Computed values

Compound & Symmetry & System & Method & Remark & Result \\
\hline
SnAg$_{3}$Ba & I4mm & (1 0 0) facet, d$_{slab}$ = 5.0 Å & HSE06 & - & D(E) averaged from about 0.2 eV below to about 0.2 eV above E$_{F}$ 0.435 states/eV per atom \\
Zr5In3 & Fmmm & (110) surface, 5.1 Å film & r2SCAN+rVV10 & - & vacuum work function 4.22 eV \\
ZnCd$_{2}$Mg$_{2}$Te$_{5}$ & Cm & Sb atom occupying a Te lattice site (site 1 of 5), 1 in every 15 substituted & PBEsol & doubtful: the moment doesn't fit the electron count, so bands are partly filled on this k-mesh & net spin magnetic moment per cell 0.555 μB; largest on-site spin moment 0.127 μB \\
Pd$_{2}$ScY & Fm$\bar{3}$m & neutral Sc monovacancy, supercell of 32 atoms & HISS & - & D(E) averaged from about 0.4 eV below to about 0.4 eV above E$_{F}$ 0.489 states/eV per atom \\
SnAuScS$_{2}$Se & Cmcm & - & HSE06 & - & E$_{form}$ -1.00 eV atom⁻¹ \\
Cs2MgSnTe4 & I-42m & (100) surface, 13.6 Å film & r2SCAN & - & E$_{surf}$ 0.18 J/m2 \\
BaSr2SnN & P2/m & Rb substituting for Ba, 1 in 6 & PBEsol & - & D(E) averaged from about 0.4 eV below to about 0.4 eV above E$_{F}$ 0.917 states/eV per atom \\
Co$_{5}$RhRu$_{2}$ & P3m1 & Fe atom occupying a Ru lattice site (site 1 of 2), 25% Fe substitution & PBEsol & doubtful & D(E) averaged from about 0.4 eV below to about 0.4 eV above E$_{F}$ 1.234 states/eV per atom; spin polarization near the Fermi level -12.10 %; net spin magnetic moment per cell 15.45 μB; largest on-site spin moment 2.351 μB \\
Ca3HfPd4 & P4/mmm & Zr substituting for Hf, 1 in 4 & r2SCAN & - & substitutional energy 0.01 eV \\
Sr2ScAu4Ga3 & P-4m2 & neutral Sc-on-Ga antisite (4-fold site), 30-atom cell, from the pure elements & PET-MAD-S 1.6 (machine-learned potential) & - & defect formation energy 0.59 eV \\
Ni$_{2}$Pt$_{2}$CoMn & P2/m & (0 0 1) facet, d$_{slab}$ = 6.3 Å & PBEsol+DMFT & - & maximum long-time d-shell magnetic moment in the paramagnetic phase 3.887 μB; largest instantaneous d-shell magnetic moment 3.993 μB \\
V$_2$MoCr & Fm-3m, cubic & (110) facet, 6.3 Å film & MS0 & - & D(E) averaged from about 0.2 eV below to about 0.2 eV above E$_{F}$ 1.242 states/eV per atom \\
Hf2TiTaN & P4/mmm & neutral Ti-on-Ta antisite, 30-atom cell & r2SCAN & - & mean outward relaxation of the nearest neighbours around the defect 0.005 Å; max. displacement of host atoms 0.011 Å \\
AlZnCuNi & F$\bar{4}$3m & (1 1 0) facet, d$_{slab}$ = 8.2 Å & LDA & - & calculated band gap E$_{g}$ 0.00 eV \\
CoFe$_{6}$Si & P4/mmm & - & LDA & - & D(E) averaged from about 0.4 eV below to about 0.4 eV above E$_{F}$ 0.944 states/eV per atom; spin polarization near the Fermi level -14.32 %; largest on-site spin moment 2.321 μB \\
NiPdSr$_{2}$As$_{4}$ & Pm & Pt atom occupying a Pd lattice site, 1 in every 4 substituted & r2SCAN-L & - & D(E) averaged from about 0.4 eV below to about 0.4 eV above E$_{F}$ 0.408 states/eV per atom \\